Compound & Case & Method & Remark & Result \\
\hline
the reaction COOH* → CO* + OH* on Al/Co-terminated CoAl(110) & - & harmonic transition-state theory on r2SCAN+rVV10//rev-vdW-DF2 & the same calculation in rev-vdW-DF2 missed its lab check on barriers; the slab's lower magnetic state isn't used & log10 k_fwd (s⁻¹) at 200 °C 7.2; log10 k_fwd (s⁻¹) at 300 °C 8.3; log10 k_fwd (s⁻¹) at 400 °C 9.0; log10 kb (s⁻¹ per site, unit coverages) at 300 °C -5.1 \\
amorphous In-Ga-Zn-O (In:Ga:Zn = 1:2:1) & O atom (of those within 4 Å) whose 1s level changes most at an O vacancy holding one H (charge -1; with two electrons trapped on metals) & r2SCAN & such values missed their lab check; a learned potential made the glass; some sites may ionize in a larger cell; some sites aren't minima in HSE06; some sites include a lasting rearrangement of the glass; most sites are probably less stable than at charge +1 & 12-site mean of the magnitude of C_Q = eQV_zz/h for O-17 4.10 MHz; unsigned ¹⁷O QCC (C_Q), min. over 12 sites 2.06 MHz; ¹⁷O NMR quadrupolar coupling magnitude abs(C_Q), highest of 12 sites 5.62 MHz; SD (1σ) of abs(C_Q) for ¹⁷O over 12 sites 1.12 MHz \\
the gas-phase dissociation TaO2I → TaOI + O & - & CCSD(T)//ωB97X-D3(BJ) & not checked against measurements; a ground state's spin is unsure & bond dissociation energy at 0 K 7.08 eV \\
isolated system of one neutral neon atom and one neutral rhenium atom & positive sign corresponds to δ+ on Re, lowest electronic state obtained & scalar-relativistic r2SCAN & - & electric dipole moment at an internuclear distance of 1.2 Å -3.44 D; electric dipole moment at an internuclear distance of 1.3 Å -2.84 D; electric dipole moment at an internuclear distance of 1.4 Å -2.43 D; electric dipole moment at an internuclear distance of 1.5 Å -2.15 D; electric dipole moment at an internuclear distance of 1.6 Å -1.96 D; electric dipole moment at an internuclear distance of 1.8 Å -3.18 D \\